Compound  Symmetry  Theory  Remark  Pugh's ratio B/G  Longitudinal sound velocity vL [km s⁻¹]  Transverse speed of sound [km s⁻¹]  Average sound velocity [km s⁻¹]  Debye characteristic temperature [K]  Amorphous limit of the lattice thermal conductivity [W/(m K)]
BaAg4Zn2  I4/mmm  DFT (r2SCAN)  metallic, and in good metals electrons carry most of the heat  3.56  3.30  1.49  1.68  184  0.47
Ag2InGa  R3m  DFT (r2SCAN)  metallic, and in good metals electrons carry most of the heat  8.28  3.14  1.01  1.15  129  0.40
Ag2HgGeTe3S  Cm  r2SCAN+rVV10  -  3.28  2.90  1.35  1.52  147  0.33
RbLi2ScBr6  R-3  r2SCAN+rVV10  -  1.87  2.83  1.58  1.76  166  0.33
Y4Zr3O12  P-1  DFT (r2SCAN)  -  2.19  7.10  3.78  4.23  533  1.5
AuNbS3  P21/m  r2SCAN+rVV10  -  2.77  3.52  1.74  1.95  210  0.51
Ba2MgAg6Ga  R-3m  DFT (r2SCAN)  metallic, and in good metals electrons carry most of the heat  3.37  3.18  1.47  1.65  166  0.39
Sc2MnFeGe2  Ibam  DFT (r2SCAN)  metallic, and in good metals electrons carry most of the heat  1.39  5.78  3.50  3.87  448  1.1
YTiTaO6  P21/c  DFT (r2SCAN)  -  2.05  6.56  3.57  3.98  522  1.5
Sr2ZrSnO6  Fm-3m  DFT (r2SCAN)  -  1.72  7.17  4.10  4.56  566  1.5
Cu2CoF6  C2/m  r2SCAN+U  -  2.92  4.63  2.25  2.52  327  0.96
C10H10N2NaO4ReS2  P-1  r2SCAN+rVV10  -  2.15  3.32  1.78  1.99  269  0.79
Ca2YZn4Si4  Immm  DFT (r2SCAN)  metallic, and in good metals electrons carry most of the heat  1.36  5.97  3.64  4.02  448  1.0
Nb2MoGe6  C222  DFT (r2SCAN)  metallic, and in good metals electrons carry most of the heat  1.35  6.19  3.78  4.17  495  1.2
La2SnF8  C2/m  DFT (r2SCAN)  -  2.34  4.47  2.33  2.61  320  0.86
Yb2Pd3Ge5  Ibam  DFT (r2SCAN)  metallic, and in good metals electrons carry most of the heat  3.07  4.00  1.91  2.14  241  0.62
Y5Mo2C7  Cmmm  DFT (r2SCAN)  metallic, and in good metals electrons carry most of the heat  1.81  6.65  3.75  4.17  508  1.3
Co4NiIr3  C2/m  DFT (r2SCAN)  metallic, and in good metals electrons carry most of the heat  2.35  5.05  2.63  2.94  378  1.1
hafnium disulphide  Fd-3m  DFT (r2SCAN)  -  1.44  3.99  2.39  2.65  276  0.60
TaWO5  C2/c  r2SCAN+U  -  2.13  6.50  3.49  3.90  505  1.4
zirconium fluoride  P21/c  DFT (r2SCAN)  -  2.41  5.86  3.03  3.39  441  1.3
yttrium hexacyanocobaltate  P63/mmc  DFT (r2SCAN)  -  3.56  6.85  3.10  3.49  371  0.92
Mg2PtGaO6  R3  DFT (r2SCAN)  -  2.30  6.73  3.53  3.94  541  1.6
Ca5TiSn4(BO3)10  P-1  DFT (r2SCAN)  -  2.01  7.33  4.01  4.47  601  1.7
Sr3Al2HfO8  P-3m1  DFT (r2SCAN)  -  1.82  6.13  3.45  3.84  476  1.3
SrZrSi3O9  P-6c2  DFT (r2SCAN)  -  2.16  7.15  3.82  4.27  531  1.4
Hf3Cu2Au  P4mm  DFT (r2SCAN)  metallic, and in good metals electrons carry most of the heat  2.64  3.95  1.98  2.22  254  0.65
OsC3O3I2  C2/m  r2SCAN+rVV10  -  1.75  2.02  1.15  1.28  137  0.31
TaPt6Ga  P4/mmm  DFT (r2SCAN)  metallic, and in good metals electrons carry most of the heat  2.72  4.42  2.20  2.47  296  0.80
Ni5SnS2  I4/mmm  r2SCAN+rVV10  metallic, and in good metals electrons carry most of the heat  1.72  4.04  2.31  2.57  316  0.82
Zr2NiZn6  P-3m1  DFT (r2SCAN)  metallic, and in good metals electrons carry most of the heat  2.70  4.84  2.41  2.70  324  0.87
AgCuNiF6  P-31c  r2SCAN+U  -  3.54  4.41  2.00  2.25  287  0.86